## trigonal Bi1 I1 Si1 (P3m1, #156)
DFT (LDA) results
remark: doubtful: it includes the strain energy of another functional's geometry
enthalpy of formation: 0.00 eV atom⁻¹

## trigonal C2 Mo2 Nb1 Ta1 (P3m1, #156), ordering with P3m1 symmetry, 20% of pairs unlike
PET-OMat-S (machine-learned potential) results
enthalpy of formation: -0.36 eV atom⁻¹

## trigonal Rh1 Ru1 (P3m1, #156)
DFT (PBEsol) results
enthalpy of formation: 0.01 eV atom⁻¹

## monoclinic Ge1 Hf3 O8 (C2, #5)
vdW-DF-cx results
remark: doubtful: it includes the strain energy of another functional's geometry
enthalpy of formation: -2.85 eV atom⁻¹

## rhombohedral Ba2 N1 (R-3m, #166)
DFT (PBE) results
enthalpy of formation: -0.44 eV atom⁻¹

## trigonal As1 In6 P5 (P3m1, #156)
DFT (r2SCAN) results
remark: doubtful: it includes the strain energy of another functional's geometry
enthalpy of formation: -0.37 eV atom⁻¹

## tetragonal Cd2 Hg1 Se1 Te2 (I-4m2, #119)
PBEsol+D3 results
enthalpy of formation: -0.27 eV atom⁻¹

## monoclinic F6 Sn1 Zn1 (Pm, #6)
PBE+D3(BJ) results
enthalpy of formation: -2.27 eV atom⁻¹

## monoclinic Pd3 Pt5 Si8 (Pm, #6)
DFT (PBEsol) results
enthalpy of formation: -0.70 eV atom⁻¹

## tetragonal Ni1 O3 Sc1 (P4mm, #99)
DFT (LDA) results
enthalpy of formation: -2.15 eV atom⁻¹

## tetragonal Mo3 Nb2 (I4/mmm, #139)
PET-MAD-S 1.6 (machine-learned potential) results
enthalpy of formation: -0.05 eV atom⁻¹

## tetragonal Ba1 O6 Sn1 Sr1 Zr1 (P4/mmm, #123)
DFT (PBE) results
enthalpy of formation: -2.87 eV atom⁻¹

## trigonal Hf1 N3 V1 Zr1 (P3m1, #156)
r²SCAN+SOC results
remark: doubtful
enthalpy of formation: -1.61 eV atom⁻¹

## rhombohedral Cu2 K1 O3 Rb1 (R-3m, #166)
MACE-MPA-0 (machine-learned potential) results
enthalpy of formation: -0.90 eV atom⁻¹

## trigonal Hf1 S1 Se1 (P3m1, #156)
PET-MAD-S 1.6+D3(BJ) (machine-learned potential) results
enthalpy of formation: -1.72 eV atom⁻¹

## cubic Ba1 In1 O6 Sr1 Ta1 (F-43m, #216)
SevenNet-l3i5 (machine-learned potential) results
enthalpy of formation: -2.66 eV atom⁻¹

## MgZnO2 (P3m1)
DFT (LDA) results
remark: doubtful: it includes the strain energy of another functional's geometry
enthalpy of formation: -2.31 eV atom⁻¹

## cubic In1 Ni1 Sn1 (F-43m, #216)
DFT (r2SCAN) results
enthalpy of formation: -0.21 eV atom⁻¹

## tetragonal Ga1 In2 Lu1 (P4/mmm, #123)
DFT (PBEsol) results
enthalpy of formation: -0.41 eV atom⁻¹

## orthorhombic Hf1 O6 Pb2 Zr1 (Pmm2, #25)
DFT (PBE) results
remark: doubtful: it includes the strain energy of another functional's geometry
enthalpy of formation: -2.54 eV atom⁻¹

## TaHfC (P3m1)
DFT (PBE) results
enthalpy of formation: -0.62 eV atom⁻¹

## monoclinic Ge1 Nb1 Si2 Ti2 (P2/m, #10)
DFT (PBEsol) results
enthalpy of formation: -0.52 eV atom⁻¹

## rock-salt NaBr (Fm-3m, #225)
PET-OMat-S+D3(BJ) (machine-learned potential) results
enthalpy of formation: -1.83 eV atom⁻¹
experiment: formation enthalpy = -363.1 kJ/mol

## rhombohedral ordered In<sub>0.4</sub>Al<sub>0.6</sub>Bi (R3m, #160)
DFT (PBE) results
enthalpy of formation: 0.04 eV atom⁻¹

## rhombohedral Al2 Bi1 O6 Ti1 (R32, #155)
DFT (PBE) results
enthalpy of formation: -2.28 eV atom⁻¹

## tetragonal O6 Pb1 Ti2 Zr1 (P4/mmm, #123)
DFT (r2SCAN) results
remark: doubtful: it includes the strain energy of another functional's geometry
enthalpy of formation: -2.61 eV atom⁻¹

## tetragonal FeTe
DFT (LDA) results
enthalpy of formation: 0.01 eV atom⁻¹

## monoclinic Nb1 O8 Sc1 Ta1 Y1 (P2, #3)
MACE-MPA-0 (machine-learned potential) results
enthalpy of formation: -3.30 eV atom⁻¹

## hexagonal Cu1 Se1 (P6<sub>3</sub>mc, #186)
PBE+D4 results
remark: doubtful: it includes the strain energy of another functional's geometry
enthalpy of formation: -0.04 eV atom⁻¹
experiment: Cu1 Se1 (hexagonal, P63/mmc): formation enthalpy = -0.207 eV/atom

## CsCl-type MgAg
SevenNet-0 (machine-learned potential) results
enthalpy of formation: -0.23 eV atom⁻¹
experiment: formation enthalpy = -9.2 kcal/mol, or -0.199 eV/atom (298 K)

## cubic Co1 Ni3 Si8 (Pm-3m, #221)
SevenNet-0 (machine-learned potential) results
enthalpy of formation: -0.41 eV atom⁻¹

## Ba2HfPbO6 (P4/mmm)
DFT (r2SCAN) results
remark: doubtful: it includes the strain energy of another functional's geometry
enthalpy of formation: -2.84 eV atom⁻¹